Simulation summary

With r²SCAN, we obtain for NiSi3Zr (space group Cmmm, orthorhombic) a lattice constant a of 3.890 Å, a lattice constant b of 20.22 Å, a lattice constant c of 3.800 Å, a density of 5.203 g/cm³, a mean distance to the nearest neighbour of 2.330 Å and a shortest distance from Si to its first shell of neighbours of 2.166 Å.

With AM05, we obtain for BaZrPb2O6 (space group P4mm) (remark: doubtful: it includes the strain energy of another functional's geometry) an energy of formation of -2.10 eV per atom.

With SevenNet-l3i5 (machine-learned potential), we obtain for B3ReU (space group P6_3/mmc, hexagonal) (under biaxial strain of +3.6% in the (0001) plane, other dimensions fixed) (remark: without LO-TO splitting) a top optical phonon of 722 cm⁻¹.

Calculations on Au2GaMg2 (space group Immm, orthorhombic) with PBEsol yield a calculated band gap of 0.00 eV.